First-principles data

| Crystal | Symmetry | Functional | DOS(EF) [per eV per atom] |
|---|---|---|---|
| rhombohedral Pt9SrY2 | R-3m | r2SCAN | 0.72 |
| tetragonal GaMn3Pd4 | I4/mmm | r2SCAN | 0.30 |
| rhombohedral Mn2Ni15Sc2 | R-3m | r2SCAN | 0.87 |
| rhombohedral Mn3RuS6 | R-3 | r2SCAN | 0.36 |